Task: estimate the PBE0-D3(BJ) result for the gas-phase reaction W(NEt2)6 → WH(NEt2)5 + EtN=CHMe.
Answer: size of the imaginary frequency along the reaction coordinate at the transition state 107 1/cm, TS C-H bond distance (cleaving bond) 1.242 Å, TS W-N bond distance (cleaving bond) 2.997 Å and forming W-H bond length in the transition state 1.931 Å

Q: What does PBE0-D3(BJ) give for the gas-phase reaction MoOBr3 + SiH4 → Mo(O)HBr2 + SiH3Br?
A: The size of the imaginary frequency along the reaction coordinate at the transition state is 256 1/cm, the TS Si-H bond distance (cleaving bond) is 1.719 Å, the TS Mo-Br bond distance (cleaving bond) is 2.561 Å, the forming Mo-H bond length in the transition state is 1.779 Å and the forming Br-Si bond length in the transition state is 2.546 Å.

Task: estimate the ωB97M-V result for the gas-phase reaction RhF3 + NH3 → RhF2(NH2) + HF.
Answer: size of the imaginary frequency along the reaction coordinate at the transition state 379 1/cm, TS N-H bond distance (cleaving bond) 1.402 Å, TS Rh-F bond distance (cleaving bond) 2.264 Å, forming F-H bond length in the transition state 1.068 Å and forming Rh-N bond length in the transition state 1.962 Å

Q: What does PBE0-D3(BJ) give for the gas-phase reaction CoI2 + H2 → CoHI + HI (remark: spin-orbit coupling is treated only roughly)?
A: The size of the imaginary frequency along the reaction coordinate at the transition state is 440 1/cm, the R(H-H) at the transition state, bond breaking is 1.934 Å, the TS Co-I bond distance (cleaving bond) is 2.860 Å, the forming I-H bond length in the transition state is 1.645 Å and the forming Co-H bond length in the transition state is 1.583 Å.

Q: What does ωB97M-V give for the gas-phase reaction Li(OiPr) → LiH + Me2CO?
A: The size of the imaginary frequency along the reaction coordinate at the transition state is 219 1/cm, the TS C-H bond distance (cleaving bond) is 2.418 Å, the TS Li-O bond distance (cleaving bond) is 1.838 Å and the forming Li-H bond length in the transition state is 1.645 Å.

Q: What does PBE0-D3(BJ) give for the gas-phase reaction Si(iPr)(NMe2)3 → SiH(NMe2)3 + propene?
A: The size of the imaginary frequency along the reaction coordinate at the transition state is 592 1/cm, the TS C-H bond distance (cleaving bond) is 1.702 Å, the TS Si-C bond distance (cleaving bond) is 2.301 Å and the forming Si-H bond length in the transition state is 1.598 Å.

Task: estimate the PBE0-D3(BJ) result for the gas-phase reaction SiI3N(CH3)2 → CH3NCH2 + SiHI3.
Answer: imaginary-mode wavenumber at the first-order saddle point, sign dropped 845 1/cm, stretched C-H bond length in the TS geometry (bond breaking) 1.824 Å, stretched Si-N bond length in the TS geometry (bond breaking) 1.812 Å and Si-H bond length in the transition state (forming bond) 1.625 Å

Q: What does PBE0-D3(BJ) give for the gas-phase reaction Ga(acac)3 + HF → GaF(acac)2 + Hacac (acac: acetylacetonato)?
A: The size of the imaginary frequency along the reaction coordinate at the transition state is 216 1/cm, the TS F-H bond distance (cleaving bond) is 1.075 Å, the TS Ga-O bond distance (cleaving bond) is 2.045 Å, the forming O-H bond length in the transition state is 1.279 Å and the forming Ga-F bond length in the transition state is 2.169 Å.

Q: What does PBE0-D3(BJ) give for the gas-phase reaction MoCpMe(CO)3 + NH3 → MoCp(NH2)(CO)3 + CH4?
A: The size of the imaginary frequency along the reaction coordinate at the transition state is 1486 1/cm, the TS N-H bond distance (cleaving bond) is 1.364 Å, the TS Mo-C bond distance (cleaving bond) is 2.369 Å, the forming C-H bond length in the transition state is 1.370 Å and the forming Mo-N bond length in the transition state is 2.162 Å.

Task: estimate the PBE0-D3(BJ) result for the gas-phase reaction Al(N(CH3)2)2(dmap) → Al(CH3N(CH2)CH2CH(CH3)O)(N(CH3)2) + HN(CH3)2 (dmap: 1-dimethylamino-2-propoxide).
Answer: imaginary-mode wavenumber at the first-order saddle point, sign dropped 465 1/cm, stretched C-H bond length in the TS geometry (bond breaking) 1.69 Å, stretched Al-N bond length in the TS geometry (bond breaking) 1.959 Å and N-H bond length in the transition state (forming bond) 1.151 Å

Task: estimate the ωB97M-V result for the gas-phase reaction S(OEt)2 → S(OH)(OEt) + C2H4.
Answer: size of the imaginary frequency along the reaction coordinate at the transition state 1472 1/cm, TS C-H bond distance (cleaving bond) 1.320 Å, TS O-C bond distance (cleaving bond) 2.086 Å and forming O-H bond length in the transition state 1.341 Å

Q: What does PBE0-D3(BJ) give for the gas-phase reaction PH2(iPr) → PH3 + propene?
A: The size of the imaginary frequency along the reaction coordinate at the transition state is 1200 1/cm, the TS C-H bond distance (cleaving bond) is 1.341 Å, the TS P-C bond distance (cleaving bond) is 2.598 Å and the forming P-H bond length in the transition state is 1.723 Å.

Task: estimate the PBE0-D3(BJ) result for the gas-phase reaction Ru(MeCp)(dmpd) + H2 → Ru(dmpd)H + MeCpH (dmpd: 2,4-dimethylpentadienyl).
Answer: size of the imaginary frequency along the reaction coordinate at the transition state 922 1/cm, R(H-H) at the transition state, bond breaking 1.344 Å, TS Ru-C bond distance (cleaving bond) 2.414 Å, forming C-H bond length in the transition state 1.614 Å and forming Ru-H bond length in the transition state 1.621 Å

Task: estimate the PBE0-D3(BJ) result for the gas-phase reaction B(OiPr)3 + H2O → B(OH)(OiPr)2 + iPrOH.
Answer: size of the imaginary frequency along the reaction coordinate at the transition state 1216 1/cm, TS O-H bond distance (cleaving bond) 1.208 Å, TS B-O bond distance (cleaving bond) 1.574 Å, forming O-H bond length in the transition state 1.217 Å and forming B-O bond length in the transition state 1.611 Å

Q: What does PBE0-D3(BJ) give for the gas-phase reaction ZnCl(StBu) → ZnCl(SH) + Me2C=CH2?
A: The size of the imaginary frequency along the reaction coordinate at the transition state is 946 1/cm, the TS C-H bond distance (cleaving bond) is 1.195 Å, the TS S-C bond distance (cleaving bond) is 2.902 Å and the forming S-H bond length in the transition state is 1.987 Å.

Q: What does PBE0-D3(BJ) give for the gas-phase reaction V(NMe2)4 + HF → VF(NMe2)3 + HNMe2?
A: The size of the imaginary frequency along the reaction coordinate at the transition state is 230 1/cm, the TS F-H bond distance (cleaving bond) is 1.182 Å, the TS V-N bond distance (cleaving bond) is 2.007 Å, the forming N-H bond length in the transition state is 1.215 Å and the forming V-F bond length in the transition state is 2.791 Å.